First-principles data

compound	system	method	remark	square of the thickness-mode electromechanical coupling factor kt [%]
calcium-doped wurtzite ZnO (25% of cation sites)	fully relaxed, single Zn36Ca12O48 SQS	DFT (LDA)	not checked against measurements	20.2
wurtzite-structure GaN containing 8.33 at.% calcium and 8.33 at.% tin relative to total cations	fully relaxed, single Ga40Ca4Sn4N48 SQS	DFT-r2SCAN	not checked against measurements	2.7
AlN in the wurtzite structure	(0001) film, equibiaxial strain -1% (tensile positive)	DFT (LDA)	the same calculation in r2SCAN+rVV10 missed its lab check	6.1
wurtzite-structure GaN containing 4.17 at.% magnesium and 4.17 at.% tin relative to total cations	fully relaxed, single Ga44Mg2Sn2N48 SQS	r2SCAN+rVV10	not checked against measurements	2.0
wurtzite Al0.75Sc0.25N with Y on 16.7% of the cation sites	(0001) film at +3% biaxial strain, one quasi-random Al28Sc12Y8N48 cell	DFT-PBEsol	the same calculation in r2SCAN+rVV10 missed its lab check	41.2
wurtzite-structure GaN containing 2.08 at.% lithium and 4.17 at.% hafnium relative to total cations	fully relaxed, single Ga45Hf2LiN48 SQS	DFT-HSE06	not checked against measurements	2.3
gadolinium-doped wurtzite AlN (33.3% of cation sites)	(0001) growth plane, +3% biaxial strain, disorder represented by a single quasi-random Al32Gd16N48 supercell	r2SCAN+rVV10	this method missed its lab check	15.4
iron-doped wurtzite GaN (25% of cation sites)	fully relaxed, single Ga36Fe12N48 SQS	DFT-r2SCAN	not checked against measurements; the gap is narrow, which makes responses unsure; an electronic state is unsure	1.4
boron-doped wurtzite Al0.75Sc0.25N (8.33% of cation sites)	(0001) growth plane, +3% biaxial strain, disorder represented by a single quasi-random Al32Sc12B4N48 supercell	DFT (LDA)	the same calculation in r2SCAN+rVV10 missed its lab check	38.6
antimony-doped wurtzite AlN (8.33% of cation sites)	fully relaxed, single Al44Sb4N48 SQS	DFT-PBEsol	the same calculation in r2SCAN+rVV10 missed its lab check	2.1
germanium-doped wurtzite Al0.75Sc0.25N (12.5% of the cation sites) with 4.17% compensating cation vacancies	fully relaxed, single Al28Sc12Ge6N48 SQS	DFT-HSE06	the same calculation in r2SCAN+rVV10 missed its lab check	13.9
magnesium-doped wurtzite ZnO (50% of cation sites)	(0001) growth plane, +2% biaxial strain, disorder represented by a single quasi-random Zn24Mg24O48 supercell	DFT (LDA)	not checked against measurements	30.4